First-principles data

rev-vdW-DF2 run on OH-terminated amorphous SiO2 (4.1 OH nm⁻²), band of the antisymmetric N-C stretch of CH2 bonded to C and N (mixed with the rock of CH3 bonded to C; rock of CH2 bonded to C and N; one mode per cell) at the reacting site after the step O-H* + SiMe3(NEt2) → O-SiMe2(NEt2)* + CH4, simulation cell of 1.5 nm² (remark: one small patch, and a learned potential made the glass; the product may have lower forms) finished: ⟨d⟩ of the stretching bonds = 1.487 Å